compound  space group  method  ΔE(VB1–VB2) [eV]
BaSbO2Cl  Cmcm  r2SCAN  1.19